HSE06 gives an O vacancy with added H and F near the interface of SiO2 on the polar faces of 4H-SiC (0.9 Å into the a-SiO2 from interface 1, (0001) Si face of 4H-SiC in contact with SiO2) (remark: one site in one model; this method missed its lab check) an isotropic HFCC (29Si) of the atom with the largest spin population, charge state +1 of -120.2 MHz.